Q: What does PBE0-D3(BJ) give for the gas-phase reaction ZrCl3(hfac) → ZrCl3 + hfac (hfac: hexafluoroacetylacetonato)?
A: The shortest Zr-O distance to the leaving group in the reactant geometry is 2.099 Å, the largest Zr-O separation between the centre and the leaving ligand in the reactant is 2.186 Å, the summed Wiberg-Mayer bond order to the departing ligand is 0.96, the Q_Bader(L), L = leaving ligand, reactant geometry is -0.69 e and the De to unrelaxed fragments is 576 kJ mol⁻¹.

Q: What does PBE0-D3(BJ) give for the gas-phase reaction ZrCl3(O2CH) → ZrCl3 + O2CH?
A: The shortest Zr-O distance to the leaving group in the reactant geometry is 2.172 Å, the largest Zr-O separation between the centre and the leaving ligand in the reactant is 2.229 Å, the summed Wiberg-Mayer bond order to the departing ligand is 0.85, the Q_Bader(L), L = leaving ligand, reactant geometry is -0.68 e and the De to unrelaxed fragments is 550 kJ mol⁻¹.